First-principles data

TiNbSb (I4/mmm) by r2SCAN meta-GGA → enthalpy of formation -0.5 eV/atom